Q: What does transition-state theory on HSE06-D3(BJ)//r2SCAN+rVV10 give for MoCl5 adsorbed on a full inhibitor layer of aniline (bound by aniline + OH* → C6H6N* + H2O; 3.9 per nm²), less one molecule per cell, on amorphous Ta$_{2}$O$_{5}$ surface with an OH density of 4.7 nm⁻² (cell footprint 1.27 nm², gas pressure set to 10 Pa) (remark: not checked against measurements; one patch of a glass that a learned potential made; the adsorbed precursor is ionized, so this holds only at about one per cell; the slab has a lower form; with estimated vibrations)?
A: The log10 of the equilibrium site occupancy (fraction of sites) by the intact molecule at 400 °C, neglecting reactions is -3.8.

Q: What does transition-state theory on rev-vdW-DF2//r2SCAN+rVV10 give for tetrakis(dimethylamido)hafnium adsorbed on a full inhibitor layer of pyridine (bound by pyridine → C5H4N* + ½ H2; 4.7 per nm²), less one molecule per cell, on W (110), bare (cell footprint 1.48 nm², gas pressure set to 10 Pa) (remark: not checked against measurements; with estimated vibrations)?
A: The log10 of the equilibrium site occupancy (fraction of sites) by the intact molecule at 250 °C, neglecting reactions is -7.3.

Task: estimate the transition-state theory on HSE06-D3(BJ)//r2SCAN+rVV10 result for bis(ethylcyclopentadienyl)ruthenium adsorbed on a full inhibitor layer of (3-aminopropyl)triethoxysilane (bound by APTES + H* → SiC7H18NO2* + C2H6O; 1.4 per nm²) on amorphous SiO$_{2}$ surface with an OH density of 4.1 nm⁻² (cell footprint 1.45 nm², gas pressure set to 10 Pa) (remark: not checked against measurements; one patch of a glass that a learned potential made; the slab has a lower form; with estimated vibrations).
Answer: log10 of the equilibrium site occupancy (fraction of sites) by the intact molecule at 250 °C, neglecting reactions -6.6

Q: What does transition-state theory on r2SCAN+rVV10 give for bis(ethylcyclopentadienyl)ruthenium adsorbed on a full inhibitor layer of butanal (bound by butanal → C4H7O* + ½ H2; 3.8 per nm²), less one molecule per cell, on Ru (0001), bare (cell footprint 1.57 nm², gas pressure set to 10 Pa) (remark: not checked against measurements; the inhibitors move aside, over an unknown barrier; with estimated vibrations)?
A: The log10 of the equilibrium site occupancy (fraction of sites) by the intact molecule at 250 °C, neglecting reactions is -6.0.

Task: estimate the transition-state theory on optB88-vdW//r2SCAN+rVV10 result for tetrakis(dimethylamido)hafnium adsorbed on a full inhibitor layer of aniline (bound by aniline + OH* → C6H6N* + H2O; 4.3 per nm²), less one molecule per cell, on amorphous InGaZnO4 with 6.9 OH per nm² (1.16 nm² cell, gas at 10 Pa) (remark: not checked against measurements; one patch of a glass that a learned potential made; the slab has a lower form; with estimated vibrations).
Answer: log10 of the equilibrium site occupancy (fraction of sites) by the intact molecule at 250 °C, neglecting reactions -4.8

Task: estimate the transition-state theory on optB88-vdW//r2SCAN+rVV10 result for tricarbonyl(trimethylenemethane)ruthenium adsorbed on a full inhibitor layer of acetylacetone (enol) (bound by Hacac → C5H7O2* + ½ H2; 3.3 per nm²), less one molecule per cell, on Mo (110), bare (cell footprint 1.54 nm², gas pressure set to 10 Pa) (remark: not checked against measurements; it binds more strongly between the inhibitors; rates may be too high at low temperature; with estimated vibrations).
Answer: log10 of the equilibrium site occupancy (fraction of sites) by the intact molecule at 250 °C, neglecting reactions -7.2

Task: estimate the transition-state theory on r2SCAN+rVV10 result for MoCl5 adsorbed on a full inhibitor layer of aniline (bound by aniline + OH* → C6H6N* + H2O; 2.7 per nm²), less one molecule per cell, on amorphous TiO2 with 4.1 OH per nm² (1.46 nm² cell, gas at 10 Pa) (remark: not checked against measurements; one patch of a glass that a learned potential made; with estimated vibrations).
Answer: log10 of the equilibrium site occupancy (fraction of sites) by the intact molecule at 400 °C, neglecting reactions -1.6

Task: estimate the transition-state theory on r2SCAN+rVV10 result for MoO2Cl2 adsorbed on a full inhibitor layer of acetylacetone (enol) (bound by Hacac + NH2* → C5H7O2* + NH3; 3.4 per nm²) on a-Si$_{3}$N$_{4}$ with an areal density of 4.3 per nm² for NH$_{2}$ and 4.3 per nm² for NH (cell footprint 1.16 nm², gas pressure set to 10 Pa) (remark: not checked against measurements; one patch of a glass that a learned potential made; the slab has a lower form; with estimated vibrations).
Answer: log10 of the equilibrium site occupancy (fraction of sites) by the intact molecule at 400 °C, neglecting reactions -6.6

Task: estimate the transition-state theory on optB88-vdW//r2SCAN+rVV10 result for bis(ethylcyclopentadienyl)ruthenium adsorbed on a full inhibitor layer of butanethiol (bound by BuSH → C4H9S* + ½ H2; 5.6 per nm²) on clean TiN (100) facet (cell footprint 1.78 nm², gas pressure set to 10 Pa) (remark: not checked against measurements; its electronic state is in doubt; the reference layer relaxed to a lower form; with estimated vibrations).
Answer: log10 of the equilibrium site occupancy (fraction of sites) by the intact molecule at 250 °C, neglecting reactions -9.2

Q: What does transition-state theory on optB88-vdW//r2SCAN+rVV10 give for MoCl5 adsorbed on a full inhibitor layer of butylphosphonic acid (bound by BuPO3H2 + OH* → PC4H10O3* + H2O; 1.4 per nm²) on model native oxide of W: a-WO$_{3}$, 4.1 OH nm⁻² (cell footprint 1.46 nm², gas pressure set to 10 Pa) (remark: not checked against measurements; one patch of a glass that a learned potential made; with estimated vibrations)?
A: The log10 of the equilibrium site occupancy (fraction of sites) by the intact molecule at 400 °C, neglecting reactions is -6.6.

Q: What does transition-state theory on optB88-vdW//r2SCAN+rVV10 give for tetrakis(dimethylamido)hafnium adsorbed on a full inhibitor layer of hexanethiol (bound by HexSH + OH* → C6H13S* + H2O; 4.2 per nm²), less one molecule per cell, on amorphous HfO$_{2}$ surface with an OH density of 6.7 nm⁻² (cell footprint 1.19 nm², gas pressure set to 10 Pa) (remark: not checked against measurements; one patch of a glass that a learned potential made; the reference layer relaxed to a lower form; with estimated vibrations)?
A: The log10 of the equilibrium site occupancy (fraction of sites) by the intact molecule at 250 °C, neglecting reactions is -5.5.

Q: What does transition-state theory on r2SCAN+rVV10 give for HfCl4 adsorbed on a full inhibitor layer of aniline (bound by aniline + OH* → C6H6N* + H2O; 3.8 per nm²), less one molecule per cell, on model ruthenium native oxide, disordered RuO$_{2}$ on Ru(0001), OH density 3.8 per nm² (cell footprint 1.57 nm², gas pressure set to 10 Pa) (remark: not checked against measurements; its electronic state is in doubt; one patch of a glass that a learned potential made; with estimated vibrations)?
A: The log10 of the equilibrium site occupancy (fraction of sites) by the intact molecule at 250 °C, neglecting reactions is -0.4.